Calculated properties

process NbOCl2(g) + e⁻ → NbOCl(g) + Cl⁺(g) + 2e⁻ by B2GP-PLYP-D3(BJ)//ωB97X-D3(BJ) (remark: not checked against measurements) → thermochemical threshold E_th(0 K) 17.79 eV